Simulation summary

formula, symmetry, functional, energy of formation [eV/atom]
CoPd3Ni3, "R3m, #160", r2SCAN meta-GGA, 0.06